Calculated properties

3C-silicon carbide, Sn incorporated on the C sublattice, charge state +3, 3 unpaired electrons; HSE06 (partly with r2SCAN force constants) + T-matrix (remark: not checked against measurements; the defect's scattering is probably a little low; a charged defect's resonance can depend on the cell's size; leaves out scattering by the defect's spin or reorientation; from a small supercell, whose images affect the defect strongly); ν_res, lowest resonant scattering frequency of phonons, sharp or broad, from phase shifts: 3.1 THz